compound & space group & method & formation energy [eV per atom] \\
\hline
Ce1 Mg1 Sn1 & Pnma, #62 & PBEsol & -0.4 \\